First-principles data

[DFT (r2SCAN)] Sn2TaSb3O12 (space group P1): mean distance from Ta to its 6 nearest neighbours = 2.016 Å
[DFT (LDA)] orthorhombic Sr2Au3Ga (space group Pmm2): volume = 23.8 Å³/atom
[r2SCAN+D3(BJ)-ATM] cubic Pd3Rh (space group Pm-3m): volume = 14.5 Å³/atom
[SG4] orthorhombic Cu2Al (space group Cmmm): volume = 12.3 Å³/atom
[hybrid DFT (HSE06)] tetragonal RbZn4P2As (space group P4/mmm): energy of formation = -0.38 eV/atom
[MACE-MPA-0 (machine-learned potential)] tetragonal Mg2Y (space group I4/mmm): lowest optical phonon at the zone centre (negative if imaginary) = 128.7 cm⁻¹
[RPA@r2SCAN] cubic PdCuAl2 (space group Fm-3m): energy of formation = -0.56 eV/atom
[HSEsol] 2H-vanadium ditelluride (space group P6_3/mmc): net moment = 0.35 μB/atom
[vdW-DF-cx] orthorhombic CaCoOS (space group Cmc2_1), shear strain of +4.5% between the [010] and [100] directions: net moment = 0.00 μB/atom
[DFT (r2SCAN)] monoclinic Y3ZnCd2In6 (space group C2/m): mean distance from Zn to its 12 nearest neighbours = 3.196 Å, mean distance from Cd to its 12 nearest neighbours = 3.220 Å
[DFT (PBEsol)] Cd2Zn2SSe3 (space group P3m1) (remark: doubtful): mean electronic relative permittivity = 7.209, mean lattice thermal conductivity at 300 K = 5.398 W/(m K), lattice thermal conductivity across the c axis at 300 K = 6.072 W/(m K), lattice thermal conductivity along the c axis at 300 K = 4.049 W/(m K), mean lattice thermal conductivity at 300 K with a single isotope of each element = 5.571 W/(m K), long-wavelength refractive index (mean over directions) = 2.685
[PET-OMat-S (machine-learned potential)] orthorhombic Ti2AgAl3 (space group Cmmm), biaxial ε∥ = +0.75%, (010) plane: lowest optical phonon at the zone centre (negative if imaginary) = 92.38 cm⁻¹
[DFT (r2SCAN)] Pb4CdS4Se (space group R3m): volume = 25.8 Å³/atom
[hybrid DFT (HSE06)] Mg2CdTe3 (space group Cmc21): volume = 34.2 Å³/atom
[hybrid DFT (HSE06)] monoclinic ZnGaAlS2O2 (space group C2): density = 3.689 g/cm³, mean distance to the nearest neighbour = 1.962 Å, lattice constant a = 6.768 Å, lattice constant b = 9.302 Å, lattice constant c = 4.891 Å, β of the conventional cell = 131.0 °
[vdW-DF-cx] Sc3HfZr2Ni6 (space group C2/m): density of states within about 0.4 eV of the Fermi level = 0.887 states/eV per atom
[PET-MAD-S 1.6 (machine-learned potential)] cubic Ra2YMoO6 (space group Fm-3m), biaxial ε∥ = -1.5%, (001) plane: lowest optical phonon at the zone centre (negative if imaginary) = 34.71 cm⁻¹
[PET-MAD-S 1.6 (machine-learned potential)] Be2Hg2STe3 (space group Pmm2): shear modulus (Hill average) = 18.72 GPa, Young's modulus (Hill average) = 50.07 GPa, Poisson's ratio (Hill average) = 0.337, longitudinal speed of sound in a polycrystal = 3.401 km/s, transverse speed of sound in a polycrystal = 1.685 km/s, elastic Debye temperature = 189.5 K
[PET-OMAD-S (machine-learned potential)] tetragonal MgAg2Cu (space group I4/mmm), biaxial ε∥ = +2.4%, (110) plane: energy relative to the unstrained cell = 8.526 meV/atom, mean in-plane stress, positive in tension = 3.597 GPa
[DFT (PBEsol)] MgIn2 (space group Cmmm): phonon-limited resistivity at 300 K = 9.1 μΩ cm
[DFT (PBEsol)] monoclinic Zn2Cd2SeTe3 (space group C2) (remark: doubtful): static permittivity = 11.8
[DFT (PBEsol)] orthorhombic Y2InBiO7 (space group Ama2): bulk modulus = 152 GPa
[DFT (r2SCAN)] orthorhombic Hf2SnVO8 (space group Cmm2): volume = 11.7 Å³/atom
[DFT (r2SCAN)] Zr2CO (space group R3m): density = 6.828 g/cm³, mean distance to the nearest neighbour = 2.287 Å, lattice constant a = 3.225 Å, lattice constant c = 17.04 Å, mean distance from the Zr site to its 6 nearest neighbours = 2.345 Å